Crystal; Space group; Case; Functional; Remark; Result
HfTiTa2Ge2; I4mm; (100) surface, 7.6 Å film; PBEsol; -; N(E) within ~0.2 eV of EF 1.109 states/eV per atom
Rb₂NbF₂Br₄(110) surface; C2/m, #12; 5.9 Å film; PBEsol; doubtful: a missing or small moment may come from starting with too little spin, or none; N(E) within ~0.2 eV of EF 0.562 states/eV per atom
Ba₅Ag(101) surface; P4/mmm, #123; 8.1 Å film; HISS; -; N(E) within ~0.2 eV of EF 1.604 states/eV per atom
LaPdIn₂(001) surface; Cmcm, #63; 18.7 Å film; PBEsol; -; N(E) within ~0.2 eV of EF 0.611 states/eV per atom
Ag₃Al(001) surface; C2/c, #15; 7.0 Å film; mBEEF; doubtful; N(E) within ~0.2 eV of EF 0.406 states/eV per atom
Ag₈Cu(001) surface; P-1, #2; 12.2 Å film; PBEsol; -; N(E) within ~0.2 eV of EF 0.273 states/eV per atom
InSn₂Te₄(110) surface; I-42d, #122; 11.1 Å film; PBEsol; -; N(E) within ~0.2 eV of EF 0.169 states/eV per atom
RuIrCo₃(010) surface; Imm2, #44; 5.3 Å film; PBEsol; -; "N(E) within ~0.2 eV of EF 1.955 states/eV per atom; spin polarisation near the Fermi level -32.97 %; maximum site-projected spin moment 1.724 μ_B"